Computed values

TaHfCN [R3m, No. 160] by DFT-r2SCAN -> density of states within about 0.4 eV of the Fermi energy 0.272 states/eV per atom
NbSSe, 2D form by DFT-PBEsol (remark: doubtful) -> density of states within about 0.4 eV of the Fermi energy 0.651 states/eV per atom
NiO (nickelous oxide) [I4/mmm, No. 139], iron on the nickel site (FeNi), +2.4% equibiaxial strain parallel to (001), Fe doping level 25% by DFT-PBE (remark: not the ground state; doubtful) -> density of states within about 0.4 eV of the Fermi energy 0.753 states/eV per atom, total spin moment per cell 9.968 μB, largest local magnetic moment (spin contribution) 3.822 μB
Ta4GeC3 [P-43m, No. 215], neutral missing tantalum atom (VTa), 64 atoms/cell by DFT (LDA) -> density of states within about 0.4 eV of the Fermi energy 0.417 states/eV per atom
Sn3Si5 [R3m, No. 160], aluminum on the tin site (AlSn) (site 1 of 3), 1 in every 12 substituted by WC -> density of states within about 0.4 eV of the Fermi energy 0.114 states/eV per atom
Mo5Ge3 [I4/mcm, No. 140] by RPBE -> density of states within about 0.4 eV of the Fermi energy 0.678 states/eV per atom
θ-tantalum(III) nitride [P-6m2, No. 187], selenium on the nitrogen site (SeN), 1 in every 18 substituted by r²SCAN+SOC -> density of states within about 0.4 eV of the Fermi energy 0.085 states/eV per atom
Fe3Mn3HfSiGe5 [P2, No. 3] by DFT-PBEsol -> density of states within about 0.4 eV of the Fermi energy 0.686 states/eV per atom, spin polarization ratio near the Fermi energy -24.91 %, largest local magnetic moment (spin contribution) 1.783 μB, formation energy referenced to the P2 phases of HfMn3Fe3Ge6 and HfMn3Fe3Si6 18.58 meV atom⁻¹
L12 Pd3Sc, neutral missing scandium atom (VSc), 32 atoms/cell by DFT-PBE (remark: doubtful) -> density of states within about 0.4 eV of the Fermi energy 0.719 states/eV per atom
Ni2RuSi6 [P-3m1, No. 164], iron on the nickel site (FeNi), 25% Fe substitution by DFT-PBEsol -> density of states within about 0.4 eV of the Fermi energy 0.373 states/eV per atom
Sn2STe3 [P2/m] by PBEsol+D3(BJ) -> density of states within about 0.4 eV of the Fermi energy 0.502 states/eV per atom
CrTiC2 [R-3m, No. 166], neutral missing chromium atom (VCr), 28 atoms/cell by DFT-PBE -> density of states within about 0.4 eV of the Fermi energy 0.504 states/eV per atom